Compound	Symmetry	Theory	Average distance from the S site to its 3 nearest neighbors [angstrom]
SnS	P2₁/m	rVV10	2.736